{"compound": "iridium triarsenide", "space_group": "Im-3", "method": "MS2", "enthalpy of formation [eV/atom]": -0.46}